Computed values

compound, symmetry, method, inversion energy by r2SCAN (negative if inverted) [eV]
ordered Cs0.5Rb0.5SnBi, P-6m2, r2SCAN with spin-orbit coupling, -0.58
BaPb2P2, R-3m, r2SCAN with spin-orbit coupling, 0.07
Bi3TeBr, R3m, r2SCAN with spin-orbit coupling, -0.01
TlBiTe2, R-3m, r2SCAN with spin-orbit coupling, -0.24
BiPoI, R-3m, r2SCAN with spin-orbit coupling, -0.21
BaMgGe, P4/nmm, r2SCAN with spin-orbit coupling, -0.41
Mg2ZnSb2, P3m1, r2SCAN with spin-orbit coupling, 0.93
TeSe2, P-3m1, r2SCAN with spin-orbit coupling, 0.02
PtTeICl, P21/m, r2SCAN with spin-orbit coupling, 0.89
β-PbO2, -, r2SCAN with spin-orbit coupling, -0.43
BaHgSbF, P4/nmm, r2SCAN with spin-orbit coupling, 0.31
ThZnAsN, R-3m, r2SCAN with spin-orbit coupling, 1.00
Sb2TeCl, R-3m, r2SCAN with spin-orbit coupling, -0.08
Na2AuBi, Cmcm, r2SCAN with spin-orbit coupling, 0.33
YPtSb, F-43m, r2SCAN with spin-orbit coupling, 0.34
CaPb2As2, R-3m, r2SCAN with spin-orbit coupling, -0.39